DFT results

Q: What does r2SCAN+rVV10 give for Ta$_5$W$_3$ (space group R32, rhombohedral) (ε_[0001] = +2%, uniaxial)?
A: The calculated E$_g$ is 0.0 eV.